Simulation summary

nickel niobate in Pbcn, no. 60 was studied in r²SCAN+U (remark: the magnetic order is undecided), where its magnetic moment equals 0.2 μ_B/atom.
Cs2TiSe4 in C2/m was studied in r²SCAN+rVV10, where its magnetic moment equals 0.0 μ_B/atom.
Within r2SCAN meta-GGA, ZrHfC in Imma, no. 74 is found to have a magnetic moment of 0.0 μ_B/atom.
TlNa7 in Fm-3m, no. 225 was studied in r2SCAN meta-GGA, where its magnetic moment equals 0.0 μ_B/atom.
Ag3SnTe3 in R-3 was studied in HSEsol, where its magnetic moment equals 0.0 μ_B/atom.
GaCaP in Cmcm, no. 63 was studied in r2SCAN meta-GGA, where its magnetic moment equals 0.0 μ_B/atom.
Within r2SCAN meta-GGA, TiHfN in P3m1, no. 156 (remark: the magnetic order is undecided) is found to have a magnetic moment of 0.1 μ_B/atom.
HfZn2O4 in C2/m, no. 12 was studied in HSE06 hybrid DFT, where its magnetic moment equals 0.0 μ_B/atom.
PtY2Ge in P21/m, no. 11 was studied in r2SCAN meta-GGA, where its magnetic moment equals 0.0 μ_B/atom.
Hg2CdTe2S in Cmc21 was studied in HSE06+D3, where its magnetic moment equals 0.0 μ_B/atom.
PdRhB in Fdd2, no. 43 was studied in r2SCAN meta-GGA, where its magnetic moment equals 0.0 μ_B/atom.
Within r2SCAN meta-GGA, Sn10La11 in I4/mmm, no. 139 is found to have a magnetic moment of 0.0 μ_B/atom.
Within r²SCAN+U, VTiO4 in P2/c, no. 13 is found to have a magnetic moment of 0.2 μ_B/atom.
Within r2SCAN meta-GGA, weberite-type NbGd3O7 in Cmcm, no. 63 (remark: the magnetic order is undecided) is found to have a magnetic moment of 0.0 μ_B/atom.
As2TeS2 in C2/m, no. 12 was studied in r²SCAN+rVV10, where its magnetic moment equals 0.0 μ_B/atom.
Within r²SCAN+rVV10, InSb4Te7 in P-3m1, no. 164 is found to have a magnetic moment of 0.0 μ_B/atom.
Ga2ZnZr in P4/mmm, no. 123 was studied in r2SCAN meta-GGA, where its magnetic moment equals 0.0 μ_B/atom.
Within r²SCAN+rVV10, Sn3GeO8 in Immm is found to have a magnetic moment of 0.0 μ_B/atom.
Mn2HoSi2 in I4/mmm, no. 139 was studied in r2SCAN meta-GGA (remark: 4f moments left out), where its magnetic moment equals 0.0 μ_B/atom. In experiments on it, the saturation moment per atom is 1.33 μB (ThCr2Si2 type, powder, 4.2 K, at 20 kOe, Faraday method).
Ag2RbAsS4 in I222, no. 23 was studied in HSE06 hybrid DFT, where its magnetic moment equals 0.0 μ_B/atom.
Within HSE06 hybrid DFT, TlFeF6 in R-3 is found to have a magnetic moment of 0.0 μ_B/atom.
Within r2SCAN meta-GGA, CrGaO3 in R-3, no. 148 is found to have a magnetic moment of 0.0 μ_B/atom.
Within r2SCAN meta-GGA, CuCa3Sr in P21/m, no. 11 is found to have a magnetic moment of 0.0 μ_B/atom.
Within OFR2, CuCo2Ge2 in P-6m2, no. 187 (remark: the magnetic order is undecided) is found to have a magnetic moment of 0.0 μ_B/atom.